First-principles data

| crystal | functional | remark | result |
|---|---|---|---|
| diffusion of Cu within the plane of the Σ3 (112)/[11̄0] symmetric tilt GB of FCC Al | r2SCAN meta-GGA | this method missed its lab check | energy of substitutional Cu above the most favourable Cu configuration there 0.00 eV; energy of the Cu–vacancy pair on the Al lattice sites above the Cu ground-state configuration there 0.39 eV; ΔE_int for Cu (interstitial or interstitialcy, relative to the most stable Cu state there) 0.04 eV |
| Cu diffusion along the (11-24)[1-100] symmetric tilt grain boundary in hcp Ru | r2SCAN meta-GGA | this method missed its lab check | energy of substitutional Cu above the most favourable Cu configuration there 0.00 eV; energy of the Cu–vacancy pair on the Ru lattice sites above the Cu ground-state configuration there 1.44 eV; ΔE_int for Cu (interstitial or interstitialcy, relative to the most stable Cu state there) 0.52 eV |